trigonal ordered Cd$_{0.5}$Zn$_{0.5}$Se(11$\bar{2}$0) surface in #156 (6.2 Å thin film) was studied in DFT-LDA, where its electron affinity (EA) equals 3.98 eV.

An In dopant on an Ir site (site 1 of 2) in orthorhombic RuIr$_3$O$_8$ in #65 (substitution level 1/6) was studied in MACE-MPA-0 (machine-learned potential), where its substitution energy E$_{sub}$ equals -1.23 eV.

Within GGA-PBE, Ge substituting for Al in LaYAl2O6 in Imm2 (1 in 8) is found to have a unit-cell edge length a of 5.381 Å, a lattice constant b of 7.504 Å, a unit-cell edge length c of 5.393 Å, a ⟨d⟩ from the doped site to its 6 NNs of 1.920 Å and a volumetric strain based on volume per atom of 0.765 %.

Within SevenNet-0 (machine-learned potential), the neutral In vacancy in cubic In$_2$Cu in #225 (24-atom host supercell, Cu-rich regime) is found to have an energy of formation of 0.99 eV.

A sheet of TiSnSe4 in Pmn21 (2 layers) was studied in rVV10, where its WF equals 5.90 eV.

Within GGA-PBEsol, monoclinic Ge$_7$C in #12 is found to have a near-Fermi-level density of states (DOS, window half-width ≈ 0.4 eV) of 0.123 states/eV per atom.

orthorhombic ordered Sn$_{0.5}$Si$_{0.25}$Ge$_{0.25}$O$_2$ in #65 was studied in GGA-PBEsol, where its average distance from Si to its 6 nearest neighbors equals 1.827 Å.

Within GGA-PBEsol, Ni5CuAl6 in Cmmm is found to have a unit-cell edge length a of 4.058 Å, a lattice constant b of 12.18 Å, a unit-cell edge length c of 5.781 Å, a mass density of 6.033 g/cm^3, a nearest-neighbor distance averaged over all atoms of 2.475 Å and a shortest nearest-neighbor distance of 2.467 Å.

The (010) surface of Al2AsP in Pmc21 (13.6 Å film) was studied in HSE06@PBE, where its calculated direct band gap equals 2.299 eV.

rhombohedral ordered Ge$_{0.5}$Si$_{0.5}$CrTe$_3$ in #146 was studied in MACE-MPA-0+D3(BJ) (machine-learned potential), where its lowest ω$_{opt}$(Γ) (< 0 if imaginary) equals 64.63 1/cm.

Within GGA-PBE, the (100) surface of orthorhombic ZnSiN2 in Pna21 (7.9 Å film) is found to have an electron affinity (EA) of 3.56 eV.

The neutral Si vacancy in zinc-blende Si$_{0.5}$Ge$_{0.5}$ in #216 (32-atom supercell) was studied in TPSS, where its calculated energy separation between the highest filled and lowest empty states equals 0.000 eV.

In the lab, undoped CuGaSe2 (chalcopyrite, I-42d) shows a band gap of 1.7 eV (298 K). The neutral Se self-interstitial in chalcopyrite CuGaSe$_2$ (32-atom supercell) was studied in PBEsol+D3, where its calculated largest energy gap near the Fermi level equals 0.341 eV and its calculated energy separation between the highest filled and lowest empty states equals 0.341 eV.

rhombohedral PbSnSSe(11$\bar{2}$0) surface in #160 (8.4 Å thin film) was studied in rev-vdW-DF2, where its electron affinity (EA) equals 3.77 eV.

Neutral antisite Ru on the P sublattice in filled skutterudite LaRu$_4$P$_{12}$ (34-atom supercell, elemental reference states) was studied in GGA-PBEsol, where its energy of formation equals 3.32 eV.

tetragonal ordered AlP$_{0.25}$As$_{0.5}$Sb$_{0.25}$ in #111 was studied in GGA-PBE, where its bulk modulus B$_0$ equals 65 GPa.

As measured, ZrO2 (phase not stated) has an electron affinity of 2.07 eV. orthorhombic ZrO$_2$(001) surface in #62 (4.8 Å thin film) was studied in GGA-PBEsol, where its electron affinity (EA) equals 2.56 eV.

antifluorite Na$_2$S(111) surface in #225 (15.1 Å thin film) was studied in r²SCAN, where its electron affinity (EA) equals 1.19 eV.

orthorhombic Ti$_2$Al$_2$CN(010) surface in #44 (6.2 Å thin film) was studied in GGA-PBE (remark: doubtful: it includes the strain energy of another functional's geometry), where its specific surface energy equals 1.18 J/m2.

trigonal ordered In$_{0.25}$Al$_{0.75}$N in #156 was studied in PBE+D3(BJ), where its calculated largest energy gap near the Fermi level equals 1.306 eV and its calculated energy separation between the highest filled and lowest empty states equals 1.306 eV.

Measurements on Pt (Fm-3m) find a work function of 5.7 eV. face-centered cubic Pt(001) surface (3.9 Å thin film) was studied in PBE+SOC, where its WF equals 5.71 eV.

rhombohedral CoNiSi$_4$(11$\bar{2}$0) surface in #166 (5.7 Å thin film) was studied in GGA-PBEsol, where its specific surface energy equals 1.84 J/m2.

Within DFT-LDA, a neutral Ge vacancy (site 2 of 6) in SnSiGe2 in P3m1 (36-atom cell) is found to have a calculated energy separation between the highest filled and lowest empty states of 0.000 eV.

A sheet of NbS2 in P-3m1 (3 layers) was studied in vdW-DF, where its WF equals 5.43 eV.